Calculated properties

| Crystal | Symmetry | System | Functional | Remark | Result |
|---|---|---|---|---|---|
| Zr₂TiSnTe₈ | P2/m | - | WC | - | near-Fermi-level density of states (DOS, window half-width ≈ 0.4 eV) 0.432 states/eV per atom |
| TaSi5C2Ge4 | Pm | - | PW91 | doubtful | near-Fermi-level density of states (DOS, window half-width ≈ 0.4 eV) 0.275 states/eV per atom |
| HfW₂TiO₈ | P2/m | (001) in-plane biaxial strain of -1.2% | PBEsol | - | near-Fermi-level density of states (DOS, window half-width ≈ 0.4 eV) 0.503 states/eV per atom; E(ε) − E(0) 2.578 meV per atom; half-trace of the in-plane stress tensor (compression negative) -2.904 GPa |
| HfZr₄NbN₆ | Cm | (001) in-plane biaxial strain of +1.5% | PBEsol | - | near-Fermi-level density of states (DOS, window half-width ≈ 0.4 eV) 0.356 states/eV per atom; E(ε) − E(0) 9.128 meV per atom; half-trace of the in-plane stress tensor (compression negative) 8.549 GPa |
| RhBi₂ | P2₁/c | under biaxial strain of +3% in the (001) plane, other dimensions fixed | LAK | - | near-Fermi-level density of states (DOS, window half-width ≈ 0.4 eV) 0.343 states/eV per atom |
| Chevrel phase Mo₆InS₈ | - | under biaxial strain of -2.25% in the (0001) plane, other dimensions fixed | r²SCAN | doubtful | near-Fermi-level density of states (DOS, window half-width ≈ 0.4 eV) 0.411 states/eV per atom |
| TiMo₃Fe₈ | P3m1 | uniaxial ε_[0001] = -1.5%, ε⊥ = 0 | LDA | - | near-Fermi-level density of states (DOS, window half-width ≈ 0.4 eV) 1.342 states/eV per atom; E(ε) − E(0) 4.030 meV per atom; uniaxial stress (+ tensile, − compressive) -7.956 GPa |
| Hf6TaC4N3 | R3m | - | PBEsol | - | near-Fermi-level density of states (DOS, window half-width ≈ 0.4 eV) 0.212 states/eV per atom |
| Ge₃Si₂C | Cm | +3% [001]/[010] shear strain | PBEsol | doubtful: the cells may differ in a second way, such as a distortion that only some of them made, so their differences needn't come from the stated change | near-Fermi-level density of states (DOS, window half-width ≈ 0.4 eV) 0.103 states/eV per atom; E(ε) − E(0) 2.153 meV per atom |
| α-Ti₃C₂Si | - | under biaxial strain of +3% in the (0001) plane, other dimensions fixed | PBE | - | near-Fermi-level density of states (DOS, window half-width ≈ 0.4 eV) 0.332 states/eV per atom; E(ε) − E(0) 28.32 meV per atom; half-trace of the in-plane stress tensor (compression negative) 11.90 GPa |
| Mo₇CrN₈ | P3m1 | (0001) in-plane biaxial strain of +2.4% | PBEsol | doubtful: the average over energy may be far from the value at the Fermi level itself, and can even change the other way | near-Fermi-level density of states (DOS, window half-width ≈ 0.4 eV) 0.425 states/eV per atom |
| ScFe₃Pt₃P₄ | Amm2 | alternating spin-up and spin-down (001) planes | r²SCAN | - | near-Fermi-level density of states (DOS, window half-width ≈ 0.4 eV) 0.410 states/eV per atom; largest local magnetic moment (spin contribution) 1.402 Bohr magnetons |
| Hf₃NbO₈ | I4̄2m | - | revPBE | doubtful | near-Fermi-level density of states (DOS, window half-width ≈ 0.4 eV) 0.340 states/eV per atom |
| SnSi₂ | P3m1 | lattice parameters set to GeSi₂ values | rev-vdW-DF2 | - | near-Fermi-level density of states (DOS, window half-width ≈ 0.4 eV) 0.081 states/eV per atom |
| IrAgCuAl₉ | P4mm | under biaxial strain of +2.25% in the (001) plane, other dimensions fixed | PBEsol+SOC | - | near-Fermi-level density of states (DOS, window half-width ≈ 0.4 eV) 0.356 states/eV per atom |
| HfTiMo₂S₈ | C2/m | - | r²SCAN | - | near-Fermi-level density of states (DOS, window half-width ≈ 0.4 eV) 0.528 states/eV per atom |
| rutile VO2 | P42/mnm | spins alternating (110) planes | PBE | - | near-Fermi-level density of states (DOS, window half-width ≈ 0.4 eV) 0.718 states/eV per atom; largest local magnetic moment (spin contribution) 0.860 Bohr magnetons; energy difference E − EFM (reference initialized as FM) 65.76 meV per V atom |
| Ruddlesden–Popper Sr3V2O7 | I4/mmm | - | r²SCAN | - | near-Fermi-level density of states (DOS, window half-width ≈ 0.4 eV) 0.312 states/eV per atom |
| Ta5W5N12 | P321 | - | PBEsol | - | near-Fermi-level density of states (DOS, window half-width ≈ 0.4 eV) 0.356 states/eV per atom |
| Ti₃Mo₃Cu₇ | R3m | - | LDA | - | near-Fermi-level density of states (DOS, window half-width ≈ 0.4 eV) 1.014 states/eV per atom |
| Ti₆SeS₅ | P6̄m2 | (0001) in-plane biaxial strain of +1.5% | PW91 | - | near-Fermi-level density of states (DOS, window half-width ≈ 0.4 eV) 0.640 states/eV per atom |
| hP12-WB2 | P63/mmc | -1.6% biaxial strain in the (10-10) plane | LDA | - | near-Fermi-level density of states (DOS, window half-width ≈ 0.4 eV) 0.247 states/eV per atom; E(ε) − E(0) 11.82 meV per atom; half-trace of the in-plane stress tensor (compression negative) -13.69 GPa |
| WVO4 | P2/c | - | PBE | - | near-Fermi-level density of states (DOS, window half-width ≈ 0.4 eV) 0.514 states/eV per atom; spin polarization around the Fermi energy 68.79 % |
| HfZr₅N₆ | C2/m | (100) in-plane biaxial strain of +2% | PBEsol | - | near-Fermi-level density of states (DOS, window half-width ≈ 0.4 eV) 0.314 states/eV per atom; E(ε) − E(0) 15.60 meV per atom; half-trace of the in-plane stress tensor (compression negative) 10.03 GPa |
| W3ReSe8 | P-6m2 | at 6 GPa | LDA | doubtful: the average over energy may be far from the value at the Fermi level itself, and can even change the other way | near-Fermi-level density of states (DOS, window half-width ≈ 0.4 eV) 0.230 states/eV per atom |
| ordered W₀.₇₅Mo₀.₂₅Te₂ | Pm | - | PBEsol | - | near-Fermi-level density of states (DOS, window half-width ≈ 0.4 eV) 0.312 states/eV per atom |
| InAg3O2 | Cmce | -1% biaxial strain in the (100) plane | PBE+D3(BJ) | - | near-Fermi-level density of states (DOS, window half-width ≈ 0.4 eV) 0.115 states/eV per atom |
| TaPt₃S₂Se₆ | Pm | (010) in-plane biaxial strain of +2% | PBE+D3(BJ) | - | near-Fermi-level density of states (DOS, window half-width ≈ 0.4 eV) 0.244 states/eV per atom; E(ε) − E(0) 5.257 meV per atom; half-trace of the in-plane stress tensor (compression negative) 2.003 GPa |
| CaCr₄S₈ | R3̄m | nonmagnetic calculation | LDA | doubtful | near-Fermi-level density of states (DOS, window half-width ≈ 0.4 eV) 0.914 states/eV per atom |
| Sn2Mo2SSe7 | P3m1 | -1.6% biaxial strain in the (11-20) plane | LDA | - | near-Fermi-level density of states (DOS, window half-width ≈ 0.4 eV) 0.386 states/eV per atom |
| Ga₂NSb | P3m1 | - | PBEsol | - | near-Fermi-level density of states (DOS, window half-width ≈ 0.4 eV) 0.324 states/eV per atom |
| TaZr2NbO8 | P-4m2 | - | PBE | doubtful | near-Fermi-level density of states (DOS, window half-width ≈ 0.4 eV) 0.526 states/eV per atom |